DFT results

Q: What does r²SCAN+rVV10//rev-vdW-DF2 give for the reaction Ta(NH2)(Cp)* → TaCp(NH)* + H* on N-terminated ε-TaN(10-11) (remark: this method puts whole depositions too far uphill)?
A: The energy change of the surface reaction, each species adsorbed on its own is -1.10 eV.